{"compound": "TiN", "space_group": "Fm-3m", "system": "B step (close-packed, with a triangular microfacet) on the Ti-ended (111) surface, unreconstructed, one layer high, from the vicinal (553) surface with terraces 11.2 Å wide, second lowest-energy edge termination in PBEsol at midway chemical potentials, whose least coordinated atom is Ti with 2 neighbours, with 0.33 fewer N atoms per period than the crystal and its terraces would have", "method": "LDA on rescaled PBEsol geometries", "remark": "such dipoles came out smaller than the few measured ones", "step dipole moment per repeat unit (positive when it reduces the work function) [D]": 0.490}
{"compound": "half a monolayer of O in threefold-hollow sites on Mo(110), 2×1", "system": "band of the C-H stretch of CH3 bonded to N (the higher in wavenumber of 2 such; one mode per cell) at the reacting site after the step SiMe3(NMe2) → SiMe3* + NMe2*, 1.1 nm² cell", "method": "r²SCAN+rVV10", "remark": "not checked against measurements; the product may have lower forms", "integrated IR absorption intensity per cell, polarised along the surface normal [km/mol]": 12}
{"compound": "hydroxylated m-ZrO2(001) with 7.5 bridging OH/nm²", "system": "band of the O-H stretch of OH bonded to two Zr (3 modes per cell) at the reacting site before the step O-H* + MoO2Cl2 → O-MoO2Cl* + HCl, 1.1 nm² cell", "method": "GGA-PBEsol", "remark": "not checked against measurements", "integrated IR absorption intensity per cell, polarised along the surface normal [km/mol]": 30}
{"compound": "CdMg3Te4", "space_group": "P-43m, no. 215", "system": "Sb-for-Cd substitution (Sb_Cd), an ordered alloy, in the growth that favours it most, with chemical potentials relative to the elements of 0 eV for Sb and -0.81 eV for Cd", "method": "r²SCAN+rVV10 with HSE06 band edges", "remark": "the defect may not keep this charge in a larger cell; an unsure finite-size correction; not checked against measurements", "defect formation energy ΔH_D,q (q = +3, E_F = E_V) [eV]": 0.11}
{"compound": "Ni3Al", "space_group": "Pm-3m", "system": "interstitial I, another low site, I takes a site of Al and pushes that atom out, I next to 11 Ni, one Al atom moved from its own site to a site of Ni, host Ni displaced off the lattice sites, 0.32 Å from the nearest ideal Al site", "method": "r²SCAN", "remark": "run without spin, though r2SCAN would give the crystal moments", "I vibrational energy ħω (lowest of three modes, frozen host lattice) [meV]": 18, "I vibrational energy ħω (middle of three modes, frozen host lattice) [meV]": 19, "highest vibrational mode energy ħω of I (host atoms fixed) [meV]": 27}
{"compound": "exchange reaction Ga(C2H5)(CH3)2(g) + Zn(C2H5)2(g) → Ga(C2H5)2(CH3)(g) + Zn(C2H5)(CH3)(g)", "method": "ωB97M-V//ωB97X-D3(BJ)", "remark": "not checked against measurements", "enthalpy of reaction at 298 K [kJ mol⁻¹]": -6.3, "molar Gibbs energy change on reaction at 100 °C and a pressure of 1 bar [kJ mol⁻¹]": -4.6, "molar Gibbs energy change on reaction at 200 °C and a pressure of 1 bar [kJ mol⁻¹]": -4.1, "molar Gibbs energy change on reaction at 300 °C and a pressure of 1 bar [kJ mol⁻¹]": -3.7, "molar Gibbs energy change on reaction at 400 °C and a pressure of 1 bar [kJ mol⁻¹]": -3.3}
{"compound": "β-Si3N4(0001) surface with 6.0 NH2/nm² and 6.0 NH/nm²", "system": "reaction N-Ti(NMe2)3* + NH3 + NH3 → N-Ti(NH2)(NMe2)2* + HNMe2 + NH3 (co-reactant's ligand exchange; following N-H* + Ti(NMe2)4 → N-Ti(NMe2)3* + HNMe2; the grafted Ti is bonded to one NH of the surface), 1.50 nm² cell", "method": "transition-state theory on HSE06-D3(BJ)//r²SCAN+rVV10", "remark": "r2SCAN+rVV10 missed its lab check on barriers", "log10 k for the surface reaction of the adsorbed reactant (k in s⁻¹, 100 °C)": -0.8, "log10 k for the surface reaction of the adsorbed reactant (k in s⁻¹, 200 °C)": 1.7, "log10 k for the surface reaction of the adsorbed reactant (k in s⁻¹, 300 °C)": 3.3, "log10 k for the surface reaction of the adsorbed reactant (k in s⁻¹, 400 °C)": 4.5}
{"compound": "CH3CH2CHC on Al/Ru-terminated RuAl(110)", "method": "RPBE//rev-vdW-DF2", "remark": "the same calculation in rev-vdW-DF2 missed its lab check", "reaction energy of formation from gaseous CH4 and gaseous H2 [eV]": 3.92}
{"compound": "non-crystalline In–Ga–Zn oxide with [In]:[Ga]:[Zn] = 10:1:1", "system": "O atom (bonded to 2 In and 1 Ga; 1.91 Å from the defect) at interstitial H (charge -1; as a hydroxyl; nearest metals In at 2.4 Å, In at 2.7 Å, In at 2.8 Å, Ga at 2.9 Å and In at 3.4 Å)", "method": "HSE06 on r²SCAN geometries", "remark": "such values missed their lab check; a learned potential made the glass; the structure isn't a minimum in HSE06; it may ionize in a larger cell; metals trap two of the electrons, and in HSE06 such forms are almost never as stable as charge +1; includes a lasting rearrangement of the glass", "NQCC C_Q for ¹⁷O [MHz]": 5.59}
{"compound": "[Au(HSO4)(H2O)3]²⁺(aq)", "system": "square planar, singlet, ligand bound by 1 sulfuryl O, protonated at sulfuryl O; ligand, in any protonation state: sulfate", "method": "B3LYP-D4/C-PCM with no outer waters", "max. harmonic vib. freq. [cm^-1]": 3682}
{"compound": "the aqueous equilibrium [Ru(C2H3N3)2(H2O)4]³⁺ ⇌ [Ru(C2H3N3)2(OH)(H2O)3]²⁺ + H⁺", "system": "ligand, in any protonation state: 1,2,4-triazole", "method": "ωB97M-V/SMD//B3LYP-D4 with no outer waters and a literature proton hydration energy", "remark": "this method missed its lab check; the method's mean absolute error on like measurements is 4.1 log units", "−log K_a at 25 °C": -5.1, "standard reaction Gibbs energy at 25 °C [kJ mol⁻¹]": -29.2}
{"compound": "α-cristobalite SiO2(101) with 4.9 OCH3 per nm²", "system": "etch step (*O)3Si(OCH3) + H2O(g) → (*O)3Si(OH) + CH3OH(g) (H2O replacing OCH3), 1.63 nm² cell", "method": "r²SCAN+rVV10", "remark": "charges from the smooth valence density", "Bader charge on the reacting Si in the TS [e]": 3.25, "Bader charge on the reacting H in the TS [e]": 0.66}